DFT results

La₂Y₂Mg₂AlGa (P4mm, #99), superlattice with a 1 + 1 repeat | TASK | average DOS within approximately ±0.4 eV of the Fermi level 0.546 states/eV per atom
Ta2WTi (P4/mmm) | r2SCAN+SOC | average DOS within approximately ±0.4 eV of the Fermi level 1.260 states/eV per atom